DFT results

Compound	Case	Theory	Remark	Thermodynamic threshold (T = 0 K) [eV]
the gas-phase dissociative electron attachment e⁻ + HfCl4 → HfCl3 + Cl⁻	-	PBE0-D3(BJ)//ωB97X-D3(BJ)	not checked against measurements	1.66
gas-phase dissociative ionization e⁻ + BF3(py) → BF2(py)⁺ + F + 2 e⁻	py: pyridine	PBE0-D3(BJ)//ωB97X-D3(BJ)	not checked against measurements	11.61
the gas-phase dissociative electron attachment e⁻ + BMeBr → BBr + CH3⁻	-	PBE0-D3(BJ)//ωB97X-D3(BJ)	not checked against measurements	3.19
the gas-phase ion-pair formation e⁻ + BiH2 → BiH⁺ + H⁻ + e⁻	-	B2GP-PLYP-D3(BJ)//ωB97X-D3(BJ)	not checked against measurements	9.56
the gas-phase dissociative electron attachment e⁻ + WCl5(OMe2) → WCl4(OMe2)⁻ + Cl	-	ωB97M-V//ωB97X-D3(BJ)	not checked against measurements; far from the other functionals	0.56
dissociative electron attachment to gas-phase SnH(CF₃) yielding Sn(CF₃)⁻ + H	-	CCSD(T)//ωB97X-D3(BJ)	not checked against measurements	0.87
the gas-phase ion-pair formation e⁻ + TiCl3(NH3) → TiCl2(NH3)⁺ + Cl⁻ + e⁻	-	r2SCAN-D4//ωB97X-D3(BJ)	not checked against measurements	7.68
gas-phase ion-pair formation e⁻ + GaMe(NEt2) → GaMe⁺ + NEt2⁻ + e⁻	-	PBE0-D3(BJ)//ωB97X-D3(BJ)	not checked against measurements	8.64
gas-phase dissociative electron attachment e⁻ + SnCl3(OtBu) → SnCl3⁻ + OtBu	-	r2SCAN-D4//ωB97X-D3(BJ)	not checked against measurements	-1.03
gas-phase DI channel e⁻ + RhCl₄ → 2e⁻ + RhCl₃⁺ + Cl	-	PBE0-D3(BJ)//ωB97X-D3(BJ)	not checked against measurements; a ground state's spin is unsure	11.86
the gas-phase dissociative electron attachment e⁻ + MgH(vinyl) → Mg(vinyl) + H⁻	-	CCSD(T)//ωB97X-D3(BJ)	not checked against measurements	2.27
the gas-phase dissociative ionization e⁻ + AlMe(NH3) → Al(NH3)⁺ + CH3 + 2 e⁻	-	ωB97M-V//ωB97X-D3(BJ)	not checked against measurements	7.76
the gas-phase dissociative ionization e⁻ + AlMe3(thf) → AlMe2(thf)⁺ + CH3 + 2 e⁻	thf: tetrahydrofuran	B2GP-PLYP-D3(BJ)//ωB97X-D3(BJ)	not checked against measurements	8.02
gas-phase dissociative ionization e⁻ + ZrCp2Cl → ZrCp2 + Cl⁺ + 2 e⁻	-	ωB97M-V//ωB97X-D3(BJ)	not checked against measurements	18.26
gas-phase dissociative electron attachment e⁻ + Ru(dmbd)(CO)3 → Ru(dmbd)(CO)2⁻ + CO	dmbd: 2,3-dimethylbutadiene	PBE0-D3(BJ)//ωB97X-D3(BJ)	not checked against measurements	0.61
gas-phase dissociative ionization e⁻ + Rh(NH2)(chd) → Rh(NH2) + chd⁺ + 2 e⁻	chd: 1,3-cyclohexadiene	r2SCAN-D4//ωB97X-D3(BJ)	not checked against measurements	10.98